Simulation summary

According to LDA, A15 PtNb₃ has a DOS within ~0.4 eV of EF of 1.118 states/eV per atom.
At the r2SCAN+SOC level, Pd₂YSb (P6₃/mmc, hexagonal) shows a DOS within ~0.4 eV of EF of 0.535 states/eV per atom.